DFT results

amorphous In-Ga-Zn-O (In:Ga:Zn = 1:4:1), O atom (bonded to 1 In and 2 Ga; 3.42 Å from the defect) at an O vacancy (charge 0; the missing O was bonded to 1 In, 2 Ga and 1 Zn; nearest metals Ga at 1.5 Å, Zn at 1.7 Å, Ga at 2.3 Å, In at 2.3 Å and Ga at 3.5 Å) | HSE06 on r2SCAN geometries (remark: such values missed their lab check; a learned potential made the glass) | quadrupole coupling C_Q of ¹⁷O 5.37 MHz
amorphous InZnO_x (In/Zn = 1/3), O atom (bonded to 1 In and 3 Zn; 3.12 Å from the defect) at an O vacancy with one H 2.1 Å away (charge -1; as H on metal; the missing O was bonded to 2 In and 2 Zn; the metals nearest to the vacant site are Zn at 1.7 Å, In at 2.0 Å, Zn at 2.3 Å, In at 2.6 Å and Zn at 2.6 Å) | r²SCAN (remark: such values missed their lab check; a learned potential made the glass; it may ionize in a larger cell; metals trap two of the electrons, and in HSE06 such forms are almost never as stable as charge +1; the sign means little, as η is near 1) | quadrupole coupling C_Q of ¹⁷O -2.46 MHz | field-gradient asymmetry η 0.95
amorphous In-Ga oxide (In:Ga = 3:1), O atom (of a hydroxyl; neighbours In at 2.25 Å (which has 6 O), In at 2.25 Å (6 O), In at 2.63 Å (6 O); H at 0.972 Å; 0.97 Å from the defect) at interstitial H (charge +1; as a hydroxyl; nearest metals Ga at 2.5 Å, In at 2.5 Å, In at 2.6 Å, In at 2.6 Å and In at 3.1 Å) | r²SCAN (remark: such values missed their lab check; a learned potential made the glass) | quadrupole coupling C_Q of ¹⁷O -5.77 MHz | field-gradient asymmetry η 0.43
amorphous InGaO_x (In/Ga = 2/1), O atom (neighbours Ga at 1.84 Å (which has 5 O), In at 2.09 Å (4 O), In at 2.17 Å (5 O); 2.44 Å from the defect) at an O vacancy holding two H (charge 0; as two H on metals; the missing O was bonded to 2 In and 1 Ga; nearest metals Ga at 1.9 Å, In at 2.0 Å, In at 2.1 Å, In at 3.4 Å and In at 3.8 Å) | r²SCAN (remark: such values missed their lab check; a learned potential made the glass; the structure isn't a minimum in HSE06; includes a lasting rearrangement of the glass) | quadrupole coupling C_Q of ¹⁷O 4.31 MHz | field-gradient asymmetry η 0.29
amorphous In-Zn oxide (In:Zn = 5:1), O atom (bonded to 3 In and 1 Zn; 3.21 Å from the defect) at an O vacancy with one H 2.1 Å away (charge -1; as H on metal; the missing O was bonded to 3 In; the metals nearest to the vacant site are In at 1.7 Å, In at 1.8 Å, In at 2.2 Å, In at 3.6 Å and In at 3.9 Å) | LAK on r2SCAN geometries (remark: such values missed their lab check; a learned potential made the glass; the structure isn't a minimum in HSE06; metals trap two of the electrons, and in HSE06 such forms are almost never as stable as charge +1) | quadrupole coupling C_Q of ¹⁷O 1.53 MHz
amorphous GaZnO_x (Ga/Zn = 2/1), O atom (bonded to 2 Ga and 1 Zn; to 2 Ga and 2 Zn without the defect; 2.47 Å from the defect) at interstitial H (charge -1; as a hydroxyl; nearest metals Ga at 2.4 Å, Zn at 2.5 Å, Zn at 2.6 Å, Zn at 2.6 Å and Ga at 2.7 Å) | HSE06 on r2SCAN geometries (remark: such values missed their lab check; a learned potential made the glass; metals trap two of the electrons; includes a lasting rearrangement of the glass) | quadrupole coupling C_Q of ¹⁷O 4.34 MHz
amorphous In-Ga-Zn-O (In:Ga:Zn = 1:1:4), O atom (bonded to 2 In and 2 Zn; 2.79 Å from the defect) at an O vacancy with one H 3.6 Å away (charge -1; as H on metal; the missing O was bonded to 2 In and 2 Zn; the metals nearest to the vacant site are In at 1.8 Å, In at 2.1 Å, Zn at 2.3 Å, Zn at 2.4 Å and In at 3.5 Å) | HSE06 on r2SCAN geometries (remark: such values missed their lab check; a learned potential made the glass; it may ionize in a larger cell; metals trap two of the electrons, and in HSE06 such forms are almost never as stable as charge +1; the sign means little, as η is near 1) | quadrupole coupling C_Q of ¹⁷O 3.69 MHz
amorphous InGaO_x (In/Ga = 1/2), O atom (bonded to 1 In and 2 Ga; to 2 In and 2 Ga without the defect; 3.74 Å from the defect) at an O vacancy (charge 0; the missing O was bonded to 2 In and 1 Ga; nearest metals In at 1.8 Å, Ga at 1.8 Å, In at 2.5 Å, Ga at 3.6 Å and Ga at 3.6 Å) | LAK on r2SCAN geometries (remark: such values missed their lab check; a learned potential made the glass) | quadrupole coupling C_Q of ¹⁷O 3.27 MHz
amorphous InGaO_x (In/Ga = 1/1), O atom (neighbours Ga at 2.01 Å (which has 5 O), In at 2.16 Å (5 O), In at 2.24 Å (4 O), In at 2.34 Å (6 O); 2.62 Å from the defect) at an O vacancy (charge +2; the missing O was bonded to 2 In and 1 Ga; nearest metals In at 2.3 Å, In at 2.4 Å, Ga at 3.3 Å, In at 3.4 Å and In at 3.6 Å) | LAK on r2SCAN geometries (remark: such values missed their lab check; a learned potential made the glass; the sign means little, as η is near 1) | quadrupole coupling C_Q of ¹⁷O -2.98 MHz | field-gradient asymmetry η 0.77
amorphous InGaZnO4 cooled from the melt at 3 K/ps, O atom (bonded to 1 In and 2 Ga; 2.94 Å from the defect) at an O vacancy (charge +2; the missing O was bonded to 1 In, 1 Ga and 1 Zn; nearest metals In at 2.1 Å, Ga at 2.4 Å, Zn at 2.7 Å, Ga at 3.6 Å and Ga at 3.7 Å) | LAK on r2SCAN geometries (remark: such values missed their lab check; a learned potential made the glass; includes a lasting rearrangement of the glass) | quadrupole coupling C_Q of ¹⁷O 5.19 MHz
amorphous GaZnO_x (Ga/Zn = 1/5), O atom (bonded to 4 Zn; 2.98 Å from the defect) at interstitial H (charge -1; as H on metal; nearest metals Zn at 1.6 Å, Zn at 1.7 Å, Zn at 3.1 Å, Zn at 3.5 Å and Ga at 3.5 Å) | r²SCAN (remark: such values missed their lab check; a learned potential made the glass; usually not the lowest form at this charge; includes a lasting rearrangement of the glass) | quadrupole coupling C_Q of ¹⁷O -2.10 MHz | field-gradient asymmetry η 0.19
amorphous GaZnO_x (Ga/Zn = 1/2), O atom (bonded to 4 Zn; 3.25 Å from the defect) at interstitial H (charge +1; as a hydroxyl; nearest metals Ga at 2.4 Å, Zn at 2.5 Å, Zn at 2.6 Å, Zn at 2.8 Å and Ga at 2.9 Å) | r²SCAN (remark: such values missed their lab check; a learned potential made the glass; includes a lasting rearrangement of the glass) | quadrupole coupling C_Q of ¹⁷O 1.82 MHz | field-gradient asymmetry η 0.31